Formula, Symmetry, Method, Remark, Highest-frequency Γ mode without LO–TO splitting [cm^-1]
Zn2SnTe3 (zinc tin telluride), "P-3m1, No. 164", DFT-HSE06, without LO-TO splitting, 150
TaPd7 intermetallic, "I4/mmm, No. 139", SevenNet-0 (machine-learned potential), without LO-TO splitting, 183